DFT results

HSE06 hybrid DFT gives cubic Rh7Co [Fm-3m, No. 225] (remark: not the ground state) an atomic volume of 13.5 Å^3/atom. MACE-MPA-0 (machine-learned potential) predicts that trigonal NaLiCdO2 [P3m1, No. 156] ((11-20) biaxial strain, ε = +1.5%) has an atomic volume of 13.2 Å^3/atom. Hartree-Fock predicts that monoclinic Cd2Hg2SeS2Te [Pm, No. 6] (uniaxially strained by -2% along [010]) has an atomic volume of 30.8 Å^3/atom. r2SCAN meta-GGA gives trigonal TiWAu [P-3m1, No. 164] an atomic volume of 16.3 Å^3/atom. DFT (PBEsol) gives rhombohedral AuCd2Ga [R3m, No. 160] an atomic volume of 21.1 Å^3/atom. DFT (PBEsol) gives tetragonal Ca2La2Ir [P4/mmm, No. 123] an atomic volume of 35.5 Å^3/atom. r2SCAN+SOC predicts that Al4NP3 [Cm] has an atomic volume of 17.5 Å^3/atom. DFT-LDA gives hexagonal Ti3Ir2NiAl3 [P-62m, No. 189] an atomic volume of 14.2 Å^3/atom.